DFT results

DFT-r2SCAN gives an isolated Ru solute atom in CrB-type vanadium monoboride (Cmcm, No. 63) a ΔH_sol(Ru on V site) of 0.19 eV, a V-site substitutional solution enthalpy of Ru at solute saturation of 0.28 eV, a volume change per Ru atom substituting for V of 1.1 Å³ and a Ru–vacancy binding energy for Ru on the V site of 0.83 eV.